DFT results

Crystal  Symmetry  System  Functional  Remark  Result
non-crystalline Ta2O5 with 4.7 surface OH groups per square nanometer  -  tetrakis(dimethylamido)hafnium adsorbed on a full inhibitor layer of trimethoxy(propyl)silane (bound by Si(nPr)(OMe)3 + H* → SiC5H13O2* + CH4O; 1.6 per nm²), surface cell area 1.27 nm²  optB88-vdW//r2SCAN+rVV10  not checked against measurements; one patch of a glass that a learned potential made; the slab has a lower form  molecular ΔE_ads (negative for binding) -1.19 eV
aluminium (Al)  Fm-3m  pair of substitutional tungsten (replacing aluminum) and interstitial oxygen atoms, 108-site supercell, pair distance 2.18 Å, no shared host neighbors, O coordinated to 3 Al  r2SCAN  -  relaxation volume change ΔV_rel on pairing 3.1 Å^3; maximum host-atom displacement 0.14 Å; q_Bader(W) -3.10 e; d_min(W-Al) 2.64 Å; displacement of W from the ideal lattice site 0.24 Å; q_Bader(O) -1.75 e
zinc-blende GaAs  F-43m  B on Ga's site next to interstitial H, in its lowest form at each charge  r2SCAN  -  (0/-) charge transition level above the VBM 0.37 eV; rate of change with pressure of E_T − E_V for the (0/-1) level -35 meV/GPa; pressure coefficient of E_C − ε(0/-1) 146 meV/GPa
a-InGaZnO (In:Ga:Zn = 1:3:2)  -  Zn atom (with a share of the trapped electrons; neighbours O at 1.88, 2.01 and 2.14 Å; nearest metal Ga at 2.44 Å; 1.4 Å from the defect) at an O vacancy (charge 0; the missing O was bonded to 1 Ga and 3 Zn; nearest metals Zn at 1.4 Å, Ga at 1.6 Å, Zn at 2.0 Å, Zn at 2.0 Å and Ga at 3.1 Å)  LAK ΔSCF on r2SCAN geometries  not checked against measurements; a learned potential made the glass  Zn 2p core-level binding energy shift relative to the Zn average in the defect-free film -0.18 eV
bare α-quartz SiO2(0001), closed by siloxane bridges  -  recoil ejection of O from the surface, kick 25° from the outward normal at a random open azimuth to the O atom, which has 2 O-Si bonds to the surface and is outermost, 1.44 nm² cell at 0 K  RPBE on r2SCAN geometries  not checked against measurements  vertical dissociation energy for removing a neutral oxygen atom at fixed geometry 8.29 eV
the gas-phase dissociative electron attachment e⁻ + CHCl → CH⁻ + Cl  -  -  ωB97M-V//ωB97X-D3(BJ)  not checked against measurements; a ground state's spin is unsure  0 K thermochemical threshold energy 2.86 eV
HNMe2 adsorbed on Si(100)-(2×1), with one H on each dimer atom  -  intact molecule, surface coverage 0.85 nm^-2  r2SCAN+rVV10  not checked against measurements  adsorption energy (negative if bound) -0.31 eV
a-InZnO (In:Zn = 1:2)  -  Zn atom (neighbours O at 1.97, 1.97, 1.99 and 2.01 Å; nearest metal Zn at 2.75 Å; 2.27 Å from the defect) at interstitial H (charge 0; as H on metal; nearest metals Zn at 1.7 Å, In at 2.0 Å, Zn at 2.3 Å, In at 2.8 Å and In at 2.9 Å)  LAK on r2SCAN geometries  a learned potential made the glass; the structure isn't a minimum in HSE06; this form is never the stable one in HSE06  s-channel spin population in the atom's projector augmented-wave sphere -0.003 electrons; p component of the local spin magnetization in the PAW sphere -0.003 electrons; d-orbital spin population in the atom's PAW sphere 0.006 electrons
dissociation of adsorbed H2O into adsorbed OH and H on O-precovered Ir(111) (5.8 O atoms per nm²)  -  supercell area of 1.03 nm²  optB88-vdW//rev-vdW-DF2  the same calculation in rev-vdW-DF2 missed its lab check on clean surfaces' barriers  E_TS − E_IS, with the adsorbed reactant as initial state 1.09 eV; transition-state energy relative to the separately adsorbed products 0.63 eV; ΔE_TS relative to the clean surface (gas-phase reference for both) 0.01 eV
reaction N2* → 2 N* on Si-terminated C49-TiSi2(021) (axes a < c < b)  -  -  harmonic transition-state theory on RPBE//rev-vdW-DF2  the reactant is unbound in this method, so this means little  log10 of the forward rate constant in s⁻¹ at 200 °C 12.0; log10 of the forward rate constant in s⁻¹ at 300 °C 12.2; log10 of the forward rate constant in s⁻¹ at 400 °C 12.4
a-GaZnO (Ga:Zn = 1:5)  -  O atom (bonded to 2 Ga and 1 Zn at 1.83 to 2.13 Å), sample 1, generated by quenching, no defect introduced  r2SCAN  such values missed their lab check; a learned potential made the glass; the sign means little, as η is near 1  ¹⁷O NMR quadrupolar coupling parameter C_Q -5.37 MHz; EFG asymmetry parameter η 0.93
transition state for HfCl4 + C6H5OH → Hf(OC6H5)Cl3 + HCl in the gas phase  -  singlet path; second reactant: a molecular model of a phenolic hydroxyl; surface modeled: an oxidised carbon mask, or a resist  ωB97X-D3(BJ)  -  imaginary frequency ν‡ (absolute value) 500 cm^-1; Hirshfeld fragment charge (first reactant) -0.01 e
monoclinic HfO2(010) sandwiched between TiN(001) electrodes  -  added N atom (bonded to 1 Ti at 2.09 Å and 4 Hf at 2.18 to 2.38 Å; 2.1 Å into the monoclinic HfO2(010) from the electrode's outer plane) at interstitial N (2.1 Å into the monoclinic HfO2(010) from the electrode's outer plane) in a stack  PBEsol ΔSCF on r2SCAN geometries  atoms' shifts narrowly missed their lab check; one small model of the interface; the stack has a lower, rebuilt form; includes a wider rearrangement of the stack; atoms move off their sites  BE(N 1s) from the Fermi level after calibration against a single measured line 396.80 eV; shift in the nitrogen 1s binding energy from its average in the interior of the electrode in the structure without the defect -0.46 eV; N 1s binding energy shift due to initial-state effects, relative to the line averaged over the electrode interior before the defect is introduced -0.79 eV; N 1s CLS, final-state part (ref. electrode interior mean, no defect) 0.33 eV
hydroxylated α-Al2O3(0001) surface with 15.3 bridging OH groups per nm²  -  band of the O-H stretch of weakly hydrogen-bonded OH bonded to two Al (one mode per cell) at the reacting site after the step O-H* + O-HfCl3* → (O)2HfCl2* + HCl (earlier: HfCl4 binds at O-H and loses Cl as HCl), 1.4 nm² surface cell  rev-vdW-DF2  not checked against measurements; the product may have lower forms  absolute IR intensity A per cell (E-field perpendicular to the surface) 98 km/mol
monoclinic hafnium dioxide  -  nearest-neighbor Ti_Hf–V_O pair, charge +1, spin 1/2, on the O site with 3 Hf at a mean 2.08 Å, about C1 symmetry, nucleus: O with 1 Ti at 2.12 Å and 3 Hf at 2.13 to 2.21 Å, 2.12 Å from the atom with the most spin  PBEsol on HSE06 geometries  -  ¹⁷O A_iso -3.93 MHz; ¹⁷O axial hyperfine parameter b with A∥ = a + 2b -2.63 MHz; C_Q(¹⁷O) 0.29 MHz; spin density integrated over the atom's Voronoi cell 0.016 electrons
gas-phase reaction WF6 + SiH3OSiOSiH3 → W(SiF(OSiH3)2)F5  -  second reactant: a molecular model of a twofold Si, which is a silylene; surface modeled: silica  PW6B95-D3(BJ)//ωB97X-D3(BJ)  not checked against measurements  ΔH_rxn at 298 K -141.2 kJ/mol